Calculated properties

[r2SCAN+rVV10] Cd2KCs2Cl7 (I4/mmm, #139): Cs 5p orbital occupancy per atom = 6.0, Cs 5p-band center vs. VBM (occupied states) = -6.19 eV, K 3p orbital occupancy per atom = 6.0, K 3p-band center vs. VBM (occupied states) = -11.74 eV, Cd 4d orbital occupancy per atom = 10, Cd 4d-band center vs. VBM (occupied states) = -6.64 eV
[DFT (r2SCAN)] Ga4InAg (C2/m, #12): Ga 4s orbital occupancy per atom = 1.2, DOS-weighted average of E − EF over occupied Ga 4s states = -5.84 eV, Ga 4p orbital occupancy per atom = 2.0, DOS-weighted average of E − EF over occupied Ga 4p states = -4.05 eV
[DFT (r2SCAN)] Pt3NaB (P6/mmm, #191): Pt 5d orbital occupancy per atom = 9.0, DOS-weighted average of E − EF over occupied Pt 5d states = -3.47 eV, B 2p orbital occupancy per atom = 2.5, DOS-weighted average of E − EF over occupied B 2p states = -5.46 eV
[r2SCAN+rVV10] AsTe2 (P21): Te 5p orbital occupancy per atom = 4.1, Te 5p-band center vs. VBM (occupied states) = -2.50 eV
[r2SCAN+rVV10] C14H12CoF2O6 (P2_1/c, #14): O 2p orbital occupancy per atom = 4.8, O 2p-band center vs. VBM (occupied states) = -5.10 eV, F 2p orbital occupancy per atom = 5.1, F 2p-band center vs. VBM (occupied states) = -6.88 eV
[DFT (r2SCAN)] Ba2Mg7 (R-3m): Ba 5p orbital occupancy per atom = 6.0, DOS-weighted average of E − EF over occupied Ba 5p states = -14.04 eV
[DFT (r2SCAN)] Pd8Cr2Ge (Immm, #71): Cr 3d orbital occupancy per atom = 4.8, DOS-weighted average of E − EF over occupied Cr 3d states = -1.67 eV, Pd 4d orbital occupancy per atom = 9.3, DOS-weighted average of E − EF over occupied Pd 4d states = -2.83 eV, Ge 4s orbital occupancy per atom = 1.4, DOS-weighted average of E − EF over occupied Ge 4s states = -9.57 eV
[DFT (r2SCAN)] barium chromate (BaCrO4) (P2_1/c, #14): Ba 5p orbital occupancy per atom = 5.9, Ba 5p-band center vs. VBM (occupied states) = -9.70 eV, Cr 3d orbital occupancy per atom = 3.9, Cr 3d-band center vs. VBM (occupied states) = -3.37 eV, O 2p orbital occupancy per atom = 4.8, O 2p-band center vs. VBM (occupied states) = -1.81 eV
[r2SCAN+rVV10] KB5O6(OH)4·2H2O (Aea2, #41): K 3p orbital occupancy per atom = 6.0, K 3p-band center vs. VBM (occupied states) = -10.11 eV, H 1s orbital occupancy per atom = 0.4, H 1s-band center vs. VBM (occupied states) = -6.01 eV, B 2p orbital occupancy per atom = 1.1, B 2p-band center vs. VBM (occupied states) = -4.47 eV
[r2SCAN+rVV10] Ga2Fe2S5 (P6_3/mmc, #194): Fe 3d orbital occupancy per atom = 6.4, DOS-weighted average of E − EF over occupied Fe 3d states = -3.56 eV, Ga 4s orbital occupancy per atom = 1.0, DOS-weighted average of E − EF over occupied Ga 4s states = -9.44 eV, Ga 4p orbital occupancy per atom = 1.6, S 3p orbital occupancy per atom = 4.7
[DFT (r2SCAN)] LaSr3B24 (Cmmm, #65): La 5d orbital occupancy per atom = 1.6, DOS-weighted average of E − EF over occupied La 5d states = -4.81 eV, La 4f orbital occupancy per atom = 0.2, DOS-weighted average of E − EF over occupied La 4f states = -3.06 eV, B 2p orbital occupancy per atom = 2.5, DOS-weighted average of E − EF over occupied B 2p states = -5.17 eV
[r2SCAN+U] VPaRbO4 (Imma, #74): Rb 4p orbital occupancy per atom = 5.9, Rb 4p-band center vs. VBM (occupied states) = -10.67 eV, Pa 6d orbital occupancy per atom = 1.6, Pa 6d-band center vs. VBM (occupied states) = -5.05 eV, Pa 5f orbital occupancy per atom = 1.6, Pa 5f-band center vs. VBM (occupied states) = -3.52 eV
[DFT (r2SCAN)] Rh3ScSb2 (C2/m, #12): Sc 3d orbital occupancy per atom = 1.8, DOS-weighted average of E − EF over occupied Sc 3d states = -2.41 eV, Rh 4d orbital occupancy per atom = 8.5, DOS-weighted average of E − EF over occupied Rh 4d states = -2.71 eV, Sb 5s orbital occupancy per atom = 1.5, DOS-weighted average of E − EF over occupied Sb 5s states = -10.65 eV
[r2SCAN+U] NpAlO3 (R-3c, #167): Al 3p orbital occupancy per atom = 0.6, Al 3p-band center vs. VBM (occupied states) = -6.34 eV, Np 6d orbital occupancy per atom = 1.1, Np 6d-band center vs. VBM (occupied states) = -5.06 eV, Np 5f orbital occupancy per atom = 4.2, Np 5f-band center vs. VBM (occupied states) = -0.28 eV
[DFT (r2SCAN)] OsCoRbP2 (I-4m2, #119): Rb 4p orbital occupancy per atom = 6.0, DOS-weighted average of E − EF over occupied Rb 4p states = -12.01 eV, Co 3d orbital occupancy per atom = 8.0, DOS-weighted average of E − EF over occupied Co 3d states = -1.65 eV, Os 5d orbital occupancy per atom = 7.2, DOS-weighted average of E − EF over occupied Os 5d states = -3.34 eV
[DFT (r2SCAN)] La2GeRuO8 (C2, #5): La 5d orbital occupancy per atom = 1.1, La 5d-band center vs. VBM (occupied states) = -3.53 eV, La 4f orbital occupancy per atom = 0.2, La 4f-band center vs. VBM (occupied states) = -2.54 eV, Ge 4s orbital occupancy per atom = 0.6, Ge 4s-band center vs. VBM (occupied states) = -7.12 eV